Within DD-PBE0, vacant O site in amorphous In–Ga–Zn oxide (In:Ga:Zn = 3:1:2) (168-atom cell, configuration 5) (remark: a learned potential made the glass; not checked against measurements) is found to have an energy of the conduction band minimum relative to the (+2/0) transition level, between each charge state's most favourable site of 0.08 eV.

Within rev-vdW-DF2 on r2SCAN+rVV10 geometries, one H2O molecule in glassy SiO2 of low density (at the minimum-energy site of one simulation cell, centre 2.45 Å from the closest atom of the guest-free glass, closest contact H···O = 2.06 Å) (remark: not checked against measurements; the glass is a bond-switching model) is found to have a ΔE_sol (free gas → dissolved state, negative if exothermic) of -0.50 eV.

Within RPBE, H_i migration in hcp Ru in P6_3/mmc (path: the lowest for long-range travel along one line) is found to have a migration barrier E_m of 0.51 eV.

Within optB86b-vdW on r2SCAN geometries, zinc incorporated on the nitrogen sublattice in TiN in Fm-3m (chemical potentials bounded by the elemental phases or spontaneous vacancy formation, competing compounds not considered) (remark: not checked against measurements) is found to have an E_sol(Zn), Ti-rich, μ_Zn = E_bulk(Zn) of 4.12 eV and an E_sol(Zn), N-rich, μ_Zn = E_bulk(Zn) of 6.64 eV.

Within harmonic transition-state theory on rev-vdW-DF2, Ir(C2H5)(CO)3* dissociation to Ir(C2H4)(CO)3* + H* on the IrAl(110) surface exposing both Al and Ir (remark: this method missed its lab check on barriers) is found to have a base-10 logarithm of the forward reaction rate constant in s⁻¹ at 200 °C of 4.7, a base-10 logarithm of the forward reaction rate constant in s⁻¹ at 300 °C of 6.0, a base-10 logarithm of the forward reaction rate constant in s⁻¹ at 400 °C of 7.0 and a log10 of the reverse rate constant in s⁻¹ at 300 °C, per site at unit coverages of 2.3.

the gas-phase dissociative ionization e⁻ + Ge(NMe2)4 → Ge(NMe2)3⁺ + NMe2 + 2 e⁻ was studied in r2SCAN-D4//ωB97X-D3(BJ) (remark: not checked against measurements), where its reaction threshold energy from thermochemistry at 0 K equals 8.43 eV.

WSi2 in I4/mmm (C11b structure, uniaxial tension along [001], all other stress components relaxed) was studied in DFT-r2SCAN, where its tensile stress (true) at 1% extension equals 5.30 GPa, its tensile stress (true) at 2.5% extension equals 12.4 GPa, its tensile stress (true) at 5% extension equals 22.0 GPa and its tensile stress (true) at 7.5% extension equals 29.2 GPa.

surface-bound Al(N(CH3)2)2(acac) on NiAl(110) terminated by both aluminum and nickel atoms (acac: acetylacetonate) was studied in r2SCAN+rVV10//rev-vdW-DF2 (remark: the same calculation in rev-vdW-DF2 missed its lab check on binding energies), where its adsorption Gibbs free energy ΔG_ads(T, p) at T = 200 °C and p = 10 Pa, harmonic approximation equals -0.59 eV, its adsorption Gibbs free energy ΔG_ads(T, p) at T = 300 °C and p = 10 Pa, harmonic approximation equals -0.25 eV and its adsorption Gibbs free energy ΔG_ads(T, p) at T = 400 °C and p = 10 Pa, harmonic approximation equals 0.07 eV.

the gas-phase ion-pair formation e⁻ + RhCp(CO)(NMe3) → Rh(CO)(NMe3)⁺ + Cp⁻ + e⁻ was studied in PBE0-D3(BJ)//ωB97X-D3(BJ) (remark: not checked against measurements; a ground state's spin is unsure), where its reaction threshold energy from thermochemistry at 0 K equals 7.72 eV.

Within DFT (LDA), Y-doped m-HfO2 (P21/c, 6.25% cation substitution, 1.56% of O sites vacant for charge compensation, dopants filling successive cation planes normal to the polar-phase c axis) (no applied stress or strain, modeled with a Hf30Y2O63 cell) is found to have an orientationally averaged static dielectric constant, clamped cell of 17.2, a smallest principal component of the clamped static dielectric tensor of 14.4, a median principal value of the static relative permittivity tensor, constant strain of 17.6 and an ε_max^S (static, largest principal value) of 19.5.

CH3I adsorbed on Si-terminated PtSi(011) (axes b < a < c) was studied in rev-vdW-DF2, where its ΔZPVE on adsorption equals 0.02 eV, its net Bader charge of the adsorbate equals 0.17 e, its ΔΦ_ads at an area of 1.58 nm² per adsorbate equals -0.62 eV and its highest harmonic wavenumber of the adsorbate equals 3106 cm⁻¹.

Al(CH3)* + H* → Al* + CH4* on the Mo(110) surface was studied in harmonic transition-state theory on optB88-vdW//rev-vdW-DF2 (remark: the same calculation in rev-vdW-DF2 missed its lab check on barriers; only an estimate, as no saddle converged), where its log10 of the forward rate constant in s⁻¹ at 200 °C, per site at unit coverages equals -3.7, its log10 of the forward rate constant in s⁻¹ at 300 °C, per site at unit coverages equals -1.2, its log10 of the forward rate constant in s⁻¹ at 400 °C, per site at unit coverages equals 0.6 and its log10 of the reverse rate constant in s⁻¹ at 300 °C, per site at unit coverages equals 3.6.

Within CCSD(T)//ωB97X-D3(BJ), the gas-phase dissociation dmap → (CH3)2NCH2CHO + CH3 (parent molecule: 1-dimethylamino-2-propoxyl radical) (remark: not checked against measurements) is found to have a BDE(0 K) of 0.35 eV.

A defect pair of phosphorus incorporated on the germanium sublattice and a silicon-site vacancy in zinc-blende SiGe (an ordered alloy, charge -1, spin 1, about C3v symmetry, nucleus: Ge with 4 Si at 2.40 to 2.42 Å, 4.12 Å from the atom with the most spin, mean of 6 alike) was studied in PBEsol on HSE06 geometries (remark: the ground state is unsure; the isotropic part lacks core polarization), where its ⁷³Ge Fermi contact hyperfine interaction equals -3.59 MHz and its anisotropic ⁷³Ge hyperfine coupling constant b (A∥ = a + 2b) equals -0.81 MHz.

polar orthorhombic (Pca21) ZrO2 with Nb on 3.12% of the cation sites and N on 1.56% of the anion sites (stress-free, one quasi-random Zr31NbO63N cell, uniform polarization reversal with the polar and spacer layers swapping roles) was studied in DFT-r2SCAN (remark: the same calculation in r2SCAN+rVV10 missed its lab check; another path to the same state is lower; real films switch at far lower fields), where its homogeneous-switching coercive field from the path's steepest slope, forward equals 12.4 MV/cm and its ideal coercive field from the steepest point of the switching energy profile, backward equals 12.3 MV/cm.

Ge–H bond scission by HF2⁻(aq) in the SiGe model cluster Ge(SiH3)(OH)2–H (3 added explicit waters, c(etchant) = 1 mol/L, along the associative path) was studied in LC-ωPBE-D3(BJ)/SMD//B3LYP-D4 (remark: this method missed its lab check; ωB97M-V's barriers for Ge and SiGe are far above those from measured etch rates), where its overall free-energy barrier ΔG‡ (25 °C, largest climb from the reactants or any earlier minimum) equals 118.0 kJ/mol and its per-bond log10 TST rate (rate in s⁻¹) for 1 M etchant at T = 25 °C equals -7.9.

gaseous In(tBu) (name: (tert-butyl)indium) was studied in ωB97M-V//ωB97X-D3(BJ) (remark: not checked against measurements), where its adiabatic electron affinity equals 0.27 eV.

Boron replacing gallium at the intrinsic stacking fault on the (111) plane in GaAs in F-43m (charge state 0, relative to its bulk site) was studied in r2SCAN (VASP) (remark: not checked against measurements), where its E_seg (hexagonal stacking, 0.4 Å from the fault midplane toward the cation face) equals 0.041 eV, its relative defect energy ΔE at a hexagonal (h) site 2.9 Å from the fault mid-plane towards the anion-polar face equals 0.057 eV, its site energy at 3.7 Å from the fault center toward the cation face (cubic stacking) equals -0.007 eV and its site energy at 10.2 Å from the fault center toward the cation face (cubic stacking) equals 0.000 eV.

The initial uptake of HfI4 after the inhibitor pyridine (100 Pa; a layer with a one-molecule gap in each cell wherever it stays) on clean copper (111) versus OH-terminated amorphous SiO2 (4.1 OH/nm²) (precursor gas at 10 Pa) was studied in transition-state theory on optB88-vdW//r2SCAN+rVV10 (no better than guessing on published processes) (remark: r2SCAN+rVV10 missed its lab check on sticking probabilities; first steps on ideal surfaces, not a film's selectivity; one patch of a glass that a learned potential made; the reference surface relaxed to a lower form; the slab has a lower form; this approach missed its lab check on selectivity; uptake on Cu(111) may be too low), where its log10 of the uptake rate ratio of Cu(111) to SiO2 at 150 °C equals 0.0, its log10 of the uptake rate ratio of Cu(111) to SiO2 at 250 °C equals 0.0 and its log10 of the uptake rate ratio of Cu(111) to SiO2 at 350 °C equals -0.8.

Within optB88-vdW//rev-vdW-DF2, cleavage of fluorine from surface-bound RuF4, with RuF3 and F both staying adsorbed, on RuAl(100) terminated by aluminum (remark: the same calculation in rev-vdW-DF2 missed its lab check; further bonds break past the saddle) is found to have an activation energy from the adsorbed reactant of 0.61 eV.

A technetium interstitial defect in diamond cubic Si (charge 0, spin 1/2, about D2d symmetry, nucleus: Si with 4 Si at 2.35 to 2.36 Å, 8.17 Å from the atom with the most spin, mean of 8 alike) was studied in PBEsol on HSE06 geometries (remark: not a gapped ground state in this method; sensitive to the k-mesh; the isotropic part lacks core polarization), where its A_iso(²⁹Si) equals -4.25 MHz and its silicon-29 dipolar hyperfine coupling constant (A∥ − A_iso)/2 equals -0.28 MHz.

Within RPBE on r2SCAN+rVV10 geometries, tetragonal (P4mm) PbTiO3(001) sandwiched between VO2-terminated SrVO3(001) electrodes under short-circuit conditions (PbO-terminated film of 17 cation planes, cubic perovskite SrVO3 electrodes coherently strained to the film, sharp interfaces, monodomain) (remark: the same calculation in r2SCAN+rVV10 missed its lab check; carriers spilled into the film in r2SCAN+rVV10, so barriers and fields reflect a pinned band edge, not the interface; includes any change in the interface's bonding) is found to have a change in the interfacial barrier E_C − E_F on ferroelectric switching (P away from minus toward the electrode) of 1.01 eV.

Within RPBE//r2SCAN+rVV10, the reaction N-Hf(NH2)2(NEtMe)* + NH3 → N-Hf(NH2)3* + HNEtMe (co-reactant's ligand exchange; following N-H* + Hf(NEtMe)4 → N-Hf(NEtMe)3* + HNEtMe and then N-Hf(NEtMe)3* + NH3 → N-Hf(NH2)(NEtMe)2* + HNEtMe and then N-Hf(NH2)(NEtMe)2* + NH3 → N-Hf(NH2)2(NEtMe)* + HNEtMe; the grafted Hf is bonded to one NH and one NH2 of the surface) on β-Si3N4(0001) terminated with 6.0 NH2 and 6.0 NH groups per nm² (surface supercell of 1.50 nm²) (remark: not checked against measurements) is found to have an adsorption energy prior to reaction, negative for binding of -0.07 eV, a reaction energy ΔE, separated reactants → separated products of -0.46 eV, a ΔE_rxn from the separated reactants to the separated products, at the most favourable site found of -0.33 eV, a ΔE_rxn from the separated reactants to the adsorbed products, prior to desorption of 0.35 eV and a desorption energy of the volatile product of -0.81 eV.

the exchange reaction ZrF4(g) + Zn(C2H5)2(g) → Zr(C2H5)F3(g) + Zn(C2H5)F(g) was studied in collision-limit rate theory on r2SCAN-D4//ωB97X-D3(BJ) (remark: not checked against measurements; no saddle was found, and the real rate may be far lower), where its log10 of the upper-bound bimolecular rate constant in cm³/(molecule·s) at 100 °C (high-pressure limit) equals -22.7, its log10 of the upper-bound bimolecular rate constant in cm³/(molecule·s) at 200 °C (high-pressure limit) equals -19.7, its log10 of the upper-bound bimolecular rate constant in cm³/(molecule·s) at 300 °C (high-pressure limit) equals -17.7 and its log10 of the upper-bound bimolecular rate constant in cm³/(molecule·s) at 400 °C (high-pressure limit) equals -16.3.

Within DFT-HSE06, wurtzite Ga0.75Sc0.25N alloyed with Gd at 12.5% of the cation sites (zero stress, one Ga30Sc12Gd6N48 special quasirandom structure (SQS)) (remark: not checked against measurements) is found to have a piezoelectrically stiffened longitudinal sound velocity along the c axis of 6.46 km s⁻¹.

Within detailed balance with unit sticking on rev-vdW-DF2, SiCl(CH3)3 adsorbed on Co(0001) (remark: this method missed its lab check on binding energies) is found to have a log10 of the rate constant for desorption in s⁻¹ at 200 °C of 10.6, a log10 of the rate constant for desorption in s⁻¹ at 300 °C of 11.5 and a log10 of the rate constant for desorption in s⁻¹ at 400 °C of 12.0.

An O atom (neighbours Zn at 1.85 Å (which has 3 O), Ga at 1.92 Å (4 O), Zn at 2.14 Å (4 O), In at 2.41 Å (6 O); 1.92 Å from the defect) at an O vacancy (charge +2; the missing O was bonded to 1 Ga and 2 Zn; nearest metals Zn at 2.0 Å, Zn at 2.0 Å, Ga at 2.6 Å, Ga at 2.9 Å and In at 3.7 Å) in InGaZnO4 (amorphous) (1 eV smearing, energy calibration from the experimental ZnO peak position) was studied in LAK with a full core hole on r2SCAN geometries (remark: not checked against measurements; a learned potential made the glass; includes a lasting rearrangement of the glass), where its O K-edge XAS peak cross-section (1st of 3 peaks) equals 1.17 Mb, its oxygen K-edge photoabsorption cross section at peak 2 of 3 equals 0.66 Mb and its maximum cross-section of the 3rd of 3 peaks in the O K-edge absorption spectrum equals 0.64 Mb.

Within LAK, Zr5Sn3Si in P6_3/mcm (r²SCAN geometry) is found to have a ballistic conductance per unit area across the (0001) plane of 0.418 ×10¹⁵ S/m², a ballistic conductance per unit area across the (10-10) plane of 0.235 ×10¹⁵ S/m², a ballistic conductance per unit area across the (11-20) plane of 0.242 ×10¹⁵ S/m² and a ballistic conductance per unit area across the (10-11) plane of 0.376 ×10¹⁵ S/m².

gaseous HfCl(OH)2 (name: chlorodihydroxohafnium) was studied in ωB97X-D3(BJ), where its internuclear separation R(Hf–Cl) equals 2.368 Å, its center-to-ligand Hf-O separation equals 1.916 Å, its θ(Cl–Hf–O) equals 120 ° and its O-Hf-O bond angle equals 120 °.

Within r2SCAN + Landauer transport, the bcc W(110) / C49 ZrSi2(001) junction (listed from the bottom up, matched at 12:3 surface cells, strained by up to 2.2%, each crystal's close-packed rows turned from the last one's by 17°) (remark: this method missed its lab check on sharp joins of pure metals; an idealized interface; may not be converged) is found to have a resistance-area product of 3.73 fΩ m², a mean electron reflection probability for incidence from the lower W of 78.4 %, a ⟨R⟩ from the top ZrSi2 side of 53.8 % and an area-normalised Landauer conductance, G/A of 0.1772 ×10¹⁵ S/m².

Within rev-vdW-DF2, the sublimation 1/2 Al2(dmap)2(Me)4(s) → AlC7H18NO(g) (molecular crystal (hypothetical), prototype: In analogue, space group: P21/c, f.u. per primitive cell: 4, disorder: approximated by an ordered model) (remark: this method missed its lab check on differences between like compounds; this functional's sublimation energies depend on the pseudopotentials) is found to have a static sublimation energy without vibrational contributions of 123.0 kJ/mol and a Δ_subH at 298 K (approximated by static Δ_subE − 2RT) of 118.1 kJ/mol.

Within r2SCAN ΔSCF on r2SCAN+rVV10 geometries, a C atom (bonded to O and Cr; one of 6 alike) of gaseous hexacarbonylchromium (Cr(CO)6) (isolated, in vacuum) is found to have a C 1s binding energy (referenced to the vacuum level, calibrated to one measured line) of 293.56 eV, a ΔBE(C 1s) vs. gas-phase CH4 (reference C bonded to 4 H) of 2.72 eV, a C 1s BE shift, initial-state part (reference: C bonded to 4 H in gas-phase CH4) of 4.21 eV and a core-hole screening part of the C 1s CLS relative to C coordinated to 4 H in an isolated CH4 molecule of -1.49 eV.